First-principles data

r²SCAN+rVV10 gives an isolated Ge adatom on single-layer MoSe$_{2}$ (remark: functionals disagree on its spin) a distance to the nearest Se atom (at its lowest site) of 2.43 Å, a height above the clean surface's outermost atom (at its lowest site) of 2.39 Å, a Bader charge (at its lowest site) of 0.19 e and a magnitude of its Hirshfeld spin moment (at its lowest site) of 1.33 μB.